First-principles data

* Sr4P2Se (Fd-3m), at 300 K: r2SCAN+rVV10 cubic anharmonicity of the forces at classical thermal amplitudes as a percentage of the harmonic term 20, percentage contribution of four-phonon processes to the scattering of heat-carrying phonons 5, tunnelling contribution as a percentage of thermal conductivity 6
* marcasite-type FeP2 (Pnnm), at 600 K: r²SCAN cubic anharmonicity of the forces at classical thermal amplitudes as a percentage of the harmonic term 16, percentage contribution of four-phonon processes to the scattering of heat-carrying phonons 12, tunnelling contribution as a percentage of thermal conductivity 1
* Sr2CuO2Br2 (I4/mmm), at 600 K: r2SCAN+rVV10 cubic anharmonicity of the forces at classical thermal amplitudes as a percentage of the harmonic term 25, percentage contribution of four-phonon processes to the scattering of heat-carrying phonons 13, tunnelling contribution as a percentage of thermal conductivity 9
* AgBiOF2 (Cmcm), at 300 K: r²SCAN cubic anharmonicity of the forces at classical thermal amplitudes as a percentage of the harmonic term 21, percentage contribution of four-phonon processes to the scattering of heat-carrying phonons 17, tunnelling contribution as a percentage of thermal conductivity 16
* inverse perovskite LiBaH3, at 300 K: r²SCAN cubic anharmonicity of the forces at classical thermal amplitudes as a percentage of the harmonic term 16, percentage contribution of four-phonon processes to the scattering of heat-carrying phonons 6, tunnelling contribution as a percentage of thermal conductivity 2
* Ca3Bi2 (P-3m1), at 300 K: r2SCAN+rVV10 cubic anharmonicity of the forces at classical thermal amplitudes as a percentage of the harmonic term 20, percentage contribution of four-phonon processes to the scattering of heat-carrying phonons 12, tunnelling contribution as a percentage of thermal conductivity 6
* ordered Cs0.5Rb1.5Se (Pmc21), at 300 K: r2SCAN+rVV10 cubic anharmonicity of the forces at classical thermal amplitudes as a percentage of the harmonic term 27, percentage contribution of four-phonon processes to the scattering of heat-carrying phonons 17, tunnelling contribution as a percentage of thermal conductivity 31
* CuZn(SO4)2 (P21/c), at 600 K: r²SCAN cubic anharmonicity of the forces at classical thermal amplitudes as a percentage of the harmonic term 18, percentage contribution of four-phonon processes to the scattering of heat-carrying phonons 24, tunnelling contribution as a percentage of thermal conductivity 38
* CrBr2 (C2/m), at 300 K: r2SCAN+U+rVV10 cubic anharmonicity of the forces at classical thermal amplitudes as a percentage of the harmonic term 21, percentage contribution of four-phonon processes to the scattering of heat-carrying phonons 25, tunnelling contribution as a percentage of thermal conductivity 2
* Cd4BeSe5 (I-4), at 300 K: r2SCAN+rVV10 cubic anharmonicity of the forces at classical thermal amplitudes as a percentage of the harmonic term 23, percentage contribution of four-phonon processes to the scattering of heat-carrying phonons 17, tunnelling contribution as a percentage of thermal conductivity 3
* Na3BO3 (P21/c), at 300 K: r²SCAN cubic anharmonicity of the forces at classical thermal amplitudes as a percentage of the harmonic term 16, percentage contribution of four-phonon processes to the scattering of heat-carrying phonons 21, tunnelling contribution as a percentage of thermal conductivity 38
* FeAl2 (Fddd), at 300 K: r²SCAN cubic anharmonicity of the forces at classical thermal amplitudes as a percentage of the harmonic term 13, percentage contribution of four-phonon processes to the scattering of heat-carrying phonons 5, tunnelling contribution as a percentage of thermal conductivity 2